DFT results

compound  space group  system  functional  remark  result
bare Mo(110)  -  band of the symmetric C-H stretch of CH3 bonded to Pt (one mode per cell) at the reacting site after the step Pt(MeCp)Me3 → Pt(MeCp)Me2* + Me*, 1.1 nm² cell  rev-vdW-DF2  not checked against measurements; other bonds also changed, which the equation doesn't show; the product may have lower forms  infrared intensity I_⊥ (per cell, field perpendicular to the surface plane) 21 km/mol
pristine anatase TiO2(101)  -  surface Ti atom (bonded to 5 O, and to O of the adsorbate; 0.8 Å below the adsorbate-free surface's top heavy atom; one of 2 alike) beside intact adsorbed RuO4, adsorbate coverage of 0.86 per nm²  PBEsol ΔSCF on r2SCAN+rVV10 geometries  its lab check passed, but had no case like this; its calibration, in a metal, may not carry over; less sure for a transition metal in a compound  E_B(Ti 2p3/2) (adsorbate-free surface E_vac = 0, calibrated to one experimental line) 462.88 eV
gas-phase reaction [Ca(OMe)2]2 → 2 Ca(OMe)2  -  -  ωB97M-V//PBE0-D3(BJ)  not checked against measurements  Gibbs free energy change of the reaction at 700 K and 1 bar 107 kJ mol⁻¹
aqueous-phase scission of the Si–Si bond in SiH3-SiH3 (a molecular model of silicon) by NH3  -  adduct-free direct alternative to the lowest reaction path identified, at 1 M etchant with 3 more explicit waters  r2SCAN-D4/SMD//B3LYP-D4  this method missed its lab check; rough, as a constrained structure stands in for a saddle  Gibbs energy of activation at 25 °C taken as the largest increase from the reactants or any preceding minimum 148.6 kJ mol⁻¹
SiON wet-etch step in which H2PO4⁻ cleaves the Si-O bond of the model cluster Si(NH2)(OH)2-OSiH3 in water  -  3 additional explicit H₂O, etchant at 1 mol L⁻¹, associative reaction path  ωB97M-V/C-PCM//B3LYP-D4  this method missed its lab check; the change with temperature is unreliable; probably overstates the barrier, as another protonated group would leave first  log₁₀(k_TST/s⁻¹) per bond (80 °C, [etchant] = 1 M) 1.2; log₁₀(k_TST/s⁻¹) per bond (160 °C, [etchant] = 1 M) 3.3
tetragonal (P42/nmc) ZrO2 with Si on 3.12% of the cation sites and Ce on 3.12% of the cation sites  -  stress-free, one quasi-random Zr30SiCeO64 cell  r2SCAN+rVV10  -  average Bader charge of Si 3.30 e; average Bader charge of Zr 2.70 e; average Bader charge of Ce 2.42 e; average Bader charge of O -1.35 e
h-BN  P63/mmc  C incorporated on the N sublattice paired with C incorporated on the N sublattice, at the measured lattice, charge +1, spin 1/2, about C2v symmetry, nucleus: B with 3 N at 1.44 Å, 3.9 Å from the atom with the most spin  PBEsol on HSE06 geometries  -  ¹¹B Fermi contact term A_iso -3.61 MHz; b(¹¹B) (A∥ = a + 2b) 0.70 MHz; e²qQ/h for ¹¹B 3.51 MHz; spin density integrated over the atom's Voronoi cell 0.000 electrons
one extra Ag atom in phosphosilicate glass whose P:Si atomic ratio is 1:8  -  net charge +1, mean of the cells  r²SCAN  the glass is a bond-switching model  atoms-in-molecules charge of Ag at the migration TS 0.77 e; N↑ − N↓ at the saddle point of migration 0.0 μB; distance between Ag and the closest neighboring atom in the activated state of migration 2.30 Å; transition-state strain energy of the glass matrix for migration 0.74 eV
α-Al2O3  R-3c  vanadium incorporated on the Al sublattice, charge +1, spin 1/2, about C1 symmetry, nucleus: Al with 6 O at 1.85 to 1.96 Å, 3.28 Å from the atom with the most spin  PBEsol on HSE06 geometries  the sign means little, as η is near 1  ²⁷Al nuclear quadrupole coupling constant (NQCC) -1.34 MHz
OH-terminated α-cristobalite SiO2(101) with 4.9 single Si-OH groups per nm²  -  band of the antisymmetric Si-O stretch of OH bonded to Si (one mode per cell) at the reacting site before the step Si-O-H* + HfCl4 → Si-O-HfCl3* + HCl (earlier: SiCl4 binds at O-H and loses Cl as HCl, then H2O replaces the grafted group's Cl with OH, releasing HCl (three times)), cell area 1.6 nm²  r2SCAN+rVV10  -  d_avg of the bonds involved in the stretching mode 1.623 Å; longitudinal Cartesian force constant between the bonded atoms 28.0 eV/Å²
wurtzite GaN  P63mc  Cd on Ga's site next to a vacancy of Ga, net spin 1 μB at charge +1 and 0 μB at charge 0  HISS  the same atoms are lower as another defect  generalised configuration coordinate offset ΔQ between the +1 and 0 charge states 1.92 amu^½ Å; ΔR_max between charge states +1 and 0 0.12 Å
the aqueous oxidation of the Si-Si bond of Si(SiH3)F2-SiH3 (a cluster model of silicon) by H2O2  -  2 further explicit waters, etchant at 1 mol/L, multistep oxidation  LC-ωPBE-D3(BJ)/SMD//B3LYP-D4  this method missed its lab check; the change with temperature is unreliable  log₁₀(k_TST/s⁻¹) per bond (80 °C, [etchant] = 1 M) 0.0
heavily chlorine-doped ZnSe (F-43m, 1.4×10²¹ dopant atoms/cm³ on 6.25% of the selenium sites)  -  regularly spaced neutral dopants, constrained to the pristine r2SCAN cell, no SO coupling  HSE06 on r2SCAN geometries  this method missed its lab check; the sampled k-points may miss some valleys  increase in the absorption threshold energy on adding the same number of electrons to the undoped host in jellium 1.495 eV; optical effective mass of the undoped host with the same number of electrons added in a jellium background 0.388 mₑ; unscreened plasma energy ħω_p of the undoped host at the same electron density in jellium 2.21 eV
fluorine interstitial near the heterointerface of an amorphous Al2O3 film on amorphous InGaZnO4  -  6.3 Å deep in a-InGaZnO4 from interface 2, 2 In bonded in charge state +1, 2 In + 1 Zn bonded in charge state -1  r²SCAN  one site in one model; includes a wider rearrangement of the stack; involves a charge at which the stack's own anions bond to each other; the defect moves or rebonds away from this site; not converged with the cell's size; its depth differs with its charge; the same calculation in HSE06 missed its lab check  (+1/-1) charge transition level above the a-InGaZnO4 VBM 0.39 eV
TaC  Fm-3m  one excess Ga atom, kick-out configuration on an C site  r²SCAN  -  Ga Bader charge -0.54 e; magnetic moment on the Ga atom 0 μB; trace of the relaxation volume tensor 20.1 Å^3; shortest Ga-C interatomic distance 1.91 Å; shortest Ga-Ta interatomic distance 2.42 Å
zinc-blende GaSb  F-43m  Si incorporated on the Sb sublattice paired with a Sb monovacancy, charge state +2, Cs symmetry  RPBE at r2SCAN's lattice  -  Si–Ga separation averaged over 4 neighbours of the defect's silicon atom (64-site supercell, single-k-point sampling) 2.414 Å